{"formula": "SnTiHf", "sg": "P63/mmc", "xc": "optB88-vdW", "remark": "doubtful: it includes the strain energy of another functional's geometry", "E_mix (ref. Ti2Sn and Hf2Sn, both P63/mmc) [meV/atom]": 78.66}